crystal	functional	remark	reaction energy for separately adsorbed reactants and products [eV]
CH3C(O)O(a) → CH2C(O)O(a) + H(a) on the Rh(100) facet	r2SCAN+rVV10//rev-vdW-DF2	not checked against measurements	-0.21